Calculated properties

With optB88-vdW, we obtain for PtCuAl (F-43m) a calculated bandgap energy of 0.00 eV.

With DFT-PBEsol, we obtain for V₆Ni₆O₁₉Cl₂ (#1) (two solute atoms far from each other) (remark: doubtful: the cells may differ in a second way, such as a distortion that only some of them made, so their differences needn't come from the stated change) an energy of the pair relative to the two isolated defects of -0.191 eV.

Calculations on the neutral Al self-interstitial (Alᵢ) in Al₃Ga₃PAs₅ (#6) (relative to the pure elements, supercell of 24 atoms) with DFT-HSE06 (remark: doubtful: it includes the strain energy of another functional's geometry) yield an energy of formation of 3.27 eV.

Calculations on Zn₃Ni₇ (#12) with SevenNet-0 (machine-learned potential) yield a bulk modulus K of 191 GPa.

With HSE12s, we obtain for Rh₂RuTa (#123) a mean density of states in a window of roughly ±0.4 eV centred on E_F of 0.473 states/eV per atom.

With DFT-PBEsol, we obtain for V substituting for Hf (site 2 of 2) in Hf3Pd4Bi2Sb2 (Fmm2) (1 in 9) a total spin moment m_s of the cell of 1 μ_B and a largest on-site spin moment of 1.506 μ_B.

Calculations on a 2D slab of WTe₂ with DFT-HSE06 yield a calculated widest band gap in the vicinity of the Fermi level of 1.508 eV and a calculated energy gap between occupied and unoccupied states of 1.508 eV.

Calculations on Y incorporated on the Zr sublattice (YZr) in RuZrI₆ (#157) (on 1 of 6 sublattice sites) with SCAN+rVV10 (remark: doubtful: it includes the strain energy of another functional's geometry) yield an energy of substitution of -0.65 eV.